DFT results

Calculations on MgCd2Zn3Se6 [P3m1] with PET-MAD-S 1.6 (machine-learned potential) yield a stiffness matrix element C44 of 17.26 GPa, a Hill-averaged Poisson ratio of 0.327, a longitudinal wave velocity of the polycrystalline aggregate of 3.998 km/s, a polycrystalline transverse sound velocity of 2.025 km/s and an elastic Debye temperature θD of 230.2 K.
Calculations on ZrZn5Ga [P4/mmm] with SevenNet-0 (machine-learned potential) (remark: doubtful: it relaxed to a cell whose proportions differ from the given one's by over 8%) yield a stiffness matrix element C44 of 17.93 GPa and a Hill-averaged Poisson ratio of 0.409.
With DFT-HSE06, we obtain for TiCr2CN2 [P3m1] (remark: doubtful) a stiffness matrix element C44 of 174.8 GPa, a Hill-averaged Poisson ratio of 0.227, a longitudinal wave velocity of the polycrystalline aggregate of 9.668 km/s, a polycrystalline transverse sound velocity of 5.746 km/s and an elastic Debye temperature θD of 922.7 K.
With PET-OMAD-S (machine-learned potential), we obtain for trigonal Mg2Zn4Se3Te3 [P3m1, No. 156] a stiffness matrix element C44 of 14.41 GPa, a Hill-averaged Poisson ratio of 0.333, a longitudinal wave velocity of the polycrystalline aggregate of 3.885 km/s, a polycrystalline transverse sound velocity of 1.946 km/s and an elastic Debye temperature θD of 217.8 K.
Calculations on trigonal Ta5VCN5 [P3m1, No. 156] with SevenNet-0 (machine-learned potential) yield a stiffness matrix element C44 of 72.76 GPa, a Hill-averaged Poisson ratio of 0.335, a longitudinal wave velocity of the polycrystalline aggregate of 5.924 km/s, a polycrystalline transverse sound velocity of 2.953 km/s and an elastic Debye temperature θD of 445.9 K.
Calculations on tetragonal ordered Si2.5Ge0.5C2 [I-4m2, No. 119] with PET-MAD-S 1.6 (machine-learned potential) yield a stiffness matrix element C44 of 108.0 GPa, a Hill-averaged Poisson ratio of 0.257, a hardness (Vickers, empirical estimate) of 15.90 GPa, a longitudinal wave velocity of the polycrystalline aggregate of 9.419 km/s, a polycrystalline transverse sound velocity of 5.387 km/s and an elastic Debye temperature θD of 779.5 K.
With PET-OMat-S (machine-learned potential), we obtain for tetragonal Ag2CuSbSe4 [I-42m, No. 121] a stiffness matrix element C44 of 20.24 GPa, a Hill-averaged Poisson ratio of 0.380, a longitudinal wave velocity of the polycrystalline aggregate of 3.485 km/s, a polycrystalline transverse sound velocity of 1.534 km/s and an elastic Debye temperature θD of 172.8 K.
Calculations on rhombohedral In3GaSbAs3 [R3m, No. 160] with MACE-MPA-0 (machine-learned potential) yield a stiffness matrix element C44 of 18.30 GPa, a Hill-averaged Poisson ratio of 0.313, a hardness (Vickers, empirical estimate) of 3.216 GPa, a longitudinal wave velocity of the polycrystalline aggregate of 3.837 km/s, a polycrystalline transverse sound velocity of 2.003 km/s and an elastic Debye temperature θD of 215.3 K.
Calculations on rhombohedral SrIn2P2 [R-3m, No. 166] with PET-OMat-S (machine-learned potential) yield a stiffness matrix element C44 of 22.77 GPa, a Hill-averaged Poisson ratio of 0.262, a longitudinal wave velocity of the polycrystalline aggregate of 4.327 km/s, a polycrystalline transverse sound velocity of 2.459 km/s and an elastic Debye temperature θD of 271.6 K.
With BEEF-vdW, we obtain for CrP2 [P-6m2] a stiffness matrix element C44 of 94.03 GPa, a Hill-averaged Poisson ratio of 0.264, a longitudinal wave velocity of the polycrystalline aggregate of 7.290 km/s, a polycrystalline transverse sound velocity of 4.127 km/s and an elastic Debye temperature θD of 560.1 K.
Calculations on tetragonal TiRh4Zn2Al [P4/mmm, No. 123] with PET-OMat-S (machine-learned potential) yield a stiffness matrix element C44 of 98.16 GPa, a Hill-averaged Poisson ratio of 0.295, a longitudinal wave velocity of the polycrystalline aggregate of 5.734 km/s, a polycrystalline transverse sound velocity of 3.091 km/s and an elastic Debye temperature θD of 427.4 K.
Calculations on tetragonal MgCaTe2 [P4/mmm, No. 123] with PBEsol+D3 yield a stiffness matrix element C44 of 22.92 GPa, a Hill-averaged Poisson ratio of 0.237, a longitudinal wave velocity of the polycrystalline aggregate of 4.321 km/s, a polycrystalline transverse sound velocity of 2.537 km/s and an elastic Debye temperature θD of 274.1 K.
Calculations on tetragonal NbNi2Si2 [I4/mmm, No. 139] with PET-OMat-S (machine-learned potential) yield a stiffness matrix element C44 of 89.91 GPa, a Hill-averaged Poisson ratio of 0.322, a longitudinal wave velocity of the polycrystalline aggregate of 6.546 km/s, a polycrystalline transverse sound velocity of 3.355 km/s and an elastic Debye temperature θD of 475.9 K.
With DFT-PBEsol, we obtain for cubic VCu7 [Fm-3m, No. 225] a stiffness matrix element C44 of 83.51 GPa, a maximum local spin moment of 2.040 μB, a Hill-averaged Poisson ratio of 0.359, a longitudinal wave velocity of the polycrystalline aggregate of 5.086 km/s, a polycrystalline transverse sound velocity of 2.388 km/s and an elastic Debye temperature θD of 351.5 K.
With GFN1-xTB (tight binding), we obtain for tetragonal RuCo2NiSi8 [P4/mmm, No. 123] (remark: doubtful: it relaxed to a cell whose proportions differ from the given one's by over 8%) a stiffness matrix element C44 of 47.58 GPa, a Hill-averaged Poisson ratio of 0.397, a longitudinal wave velocity of the polycrystalline aggregate of 6.021 km/s, a polycrystalline transverse sound velocity of 2.488 km/s and an elastic Debye temperature θD of 341.9 K.
With PET-OMAD-S (machine-learned potential), we obtain for rhombohedral In3Al2P2Sb3 [R3m, No. 160] a stiffness matrix element C44 of 19.71 GPa, a Hill-averaged Poisson ratio of 0.313, a hardness (Vickers, empirical estimate) of 3.340 GPa, a longitudinal wave velocity of the polycrystalline aggregate of 4.109 km/s, a polycrystalline transverse sound velocity of 2.143 km/s and an elastic Debye temperature θD of 233.8 K.
With DFT-PBEsol, we obtain for hexagonal FrMnCl3 [P63/mmc, No. 194] (remark: not the ground state) a stiffness matrix element C44 of 3.86 GPa, a maximum local spin moment of 4.426 μB, a Hill-averaged Poisson ratio of 0.300, a longitudinal wave velocity of the polycrystalline aggregate of 2.402 km/s, a polycrystalline transverse sound velocity of 1.284 km/s and an elastic Debye temperature θD of 139.8 K.
With DFT-HSE06, we obtain for CoMgSb [F-43m] a stiffness matrix element C44 of 44.93 GPa, a Hill-averaged Poisson ratio of 0.290, a longitudinal wave velocity of the polycrystalline aggregate of 5.067 km/s, a polycrystalline transverse sound velocity of 2.757 km/s and an elastic Debye temperature θD of 350.9 K.
With PET-OMat-S (machine-learned potential), we obtain for trigonal NaRhTe2 [P-3m1, No. 164] a stiffness matrix element C44 of 19.75 GPa, a Hill-averaged Poisson ratio of 0.282, a longitudinal wave velocity of the polycrystalline aggregate of 3.571 km/s, a polycrystalline transverse sound velocity of 1.967 km/s and an elastic Debye temperature θD of 221.2 K.
With MACE-MPA-0 (machine-learned potential), we obtain for trigonal RbK3Na2P2 [P3m1, No. 156] a stiffness matrix element C44 of 11.27 GPa, a Hill-averaged Poisson ratio of 0.226, a longitudinal wave velocity of the polycrystalline aggregate of 3.843 km/s, a polycrystalline transverse sound velocity of 2.287 km/s and an elastic Debye temperature θD of 239.3 K.
With PET-OMat-S (machine-learned potential), we obtain for tetragonal In4GaAl3P8 [P-4m2, No. 115] a stiffness matrix element C44 of 49.08 GPa, a Hill-averaged Poisson ratio of 0.273, a hardness (Vickers, empirical estimate) of 5.670 GPa, a longitudinal wave velocity of the polycrystalline aggregate of 5.628 km/s, a polycrystalline transverse sound velocity of 3.146 km/s and an elastic Debye temperature θD of 364.2 K.
Calculations on trigonal In2AlNP2 [P3m1, No. 156] with DFT-PBEsol yield a stiffness matrix element C44 of 30.53 GPa, a Hill-averaged Poisson ratio of 0.316, a hardness (Vickers, empirical estimate) of 5.428 GPa, a longitudinal wave velocity of the polycrystalline aggregate of 5.396 km/s, a polycrystalline transverse sound velocity of 2.799 km/s and an elastic Debye temperature θD of 343.2 K.
Calculations on rhombohedral KLaSeTe [R3m, No. 160] with PET-OMAD-S (machine-learned potential) yield a stiffness matrix element C44 of 16.22 GPa, a Hill-averaged Poisson ratio of 0.311, a longitudinal wave velocity of the polycrystalline aggregate of 3.120 km/s, a polycrystalline transverse sound velocity of 1.633 km/s and an elastic Debye temperature θD of 167.2 K.
With DFT-HSE06, we obtain for cubic CsInH4 [F-43m, No. 216] a stiffness matrix element C44 of 3.06 GPa, a Hill-averaged Poisson ratio of 0.249, a longitudinal wave velocity of the polycrystalline aggregate of 2.004 km/s, a polycrystalline transverse sound velocity of 1.159 km/s and an elastic Debye temperature θD of 133.3 K.
Calculations on tetragonal RbSrAs [P4/nmm, No. 129] with PET-OMat-S (machine-learned potential) yield a stiffness matrix element C44 of 3.49 GPa, a Hill-averaged Poisson ratio of 0.309, a longitudinal wave velocity of the polycrystalline aggregate of 2.820 km/s, a polycrystalline transverse sound velocity of 1.482 km/s and an elastic Debye temperature θD of 143.6 K.
Calculations on hexagonal LiBa2CuBi2 [P-6m2, No. 187] with DFT-PBEsol yield a stiffness matrix element C44 of 26.55 GPa, a Hill-averaged Poisson ratio of 0.217, a longitudinal wave velocity of the polycrystalline aggregate of 3.189 km/s, a polycrystalline transverse sound velocity of 1.917 km/s and an elastic Debye temperature θD of 201.6 K.
Calculations on tetragonal Hf2Nb2CN3 [P4/mmm, No. 123] with SevenNet-0 (machine-learned potential) yield a stiffness matrix element C44 of 58.86 GPa, a Hill-averaged Poisson ratio of 0.341, a longitudinal wave velocity of the polycrystalline aggregate of 6.229 km/s, a polycrystalline transverse sound velocity of 3.060 km/s and an elastic Debye temperature θD of 453.4 K.
With SevenNet-l3i5 (machine-learned potential), we obtain for rhombohedral CdPb3Se3Te [R3m, No. 160] a stiffness matrix element C44 of 8.61 GPa, a Hill-averaged Poisson ratio of 0.365, a longitudinal wave velocity of the polycrystalline aggregate of 2.057 km/s, a polycrystalline transverse sound velocity of 0.947 km/s and an elastic Debye temperature θD of 96.97 K.
With MACE-MPA-0+D3(BJ) (machine-learned potential), we obtain for rhombohedral Ca2AgO6I [R3, No. 146] a stiffness matrix element C44 of 21.20 GPa, a Hill-averaged Poisson ratio of 0.337, a longitudinal wave velocity of the polycrystalline aggregate of 4.463 km/s, a polycrystalline transverse sound velocity of 2.213 km/s and an elastic Debye temperature θD of 304.4 K.
Calculations on rhombohedral NaLiSn2Cl6 [R3, No. 146] with PET-MAD-S 1.6 (machine-learned potential) yield a stiffness matrix element C44 of 4.51 GPa, a Hill-averaged Poisson ratio of 0.273, a longitudinal wave velocity of the polycrystalline aggregate of 2.345 km/s, a polycrystalline transverse sound velocity of 1.311 km/s and an elastic Debye temperature θD of 142.7 K.
Calculations on rhombohedral BeCd3TeS3 [R3m, No. 160] with PET-MAD-S 1.6 (machine-learned potential) yield a stiffness matrix element C44 of 19.63 GPa, a Hill-averaged Poisson ratio of 0.335, a longitudinal wave velocity of the polycrystalline aggregate of 4.233 km/s, a polycrystalline transverse sound velocity of 2.109 km/s and an elastic Debye temperature θD of 243.5 K.
Calculations on Sc2TeS [P63/mmc] with MACE-MPA-0 (machine-learned potential) yield a stiffness matrix element C44 of 64.98 GPa, a Hill-averaged Poisson ratio of 0.227, a longitudinal wave velocity of the polycrystalline aggregate of 5.426 km/s, a polycrystalline transverse sound velocity of 3.227 km/s and an elastic Debye temperature θD of 384.2 K.